Simulation summary

90° head-to-tail DW on (011) in o-HfO2 (Pca2_1), a twin that exchanges b and c, by the operation (a,c,-b) | r2SCAN+rVV10 (remark: not checked against measurements) | domain wall energy: 638.1 mJ/m² | energy barrier for collective wall migration by one step (O remains in its cation tetrahedron): 141.0 mJ/m² | threshold electric field for barrierless motion of the entire domain wall at 0 K (O stays in its cation tetrahedron): 15 MV/cm | cross-wall polarization change (O staying in its cation tetrahedron): 76.6 μC/cm² | excess length normal to the domain wall: 6 pm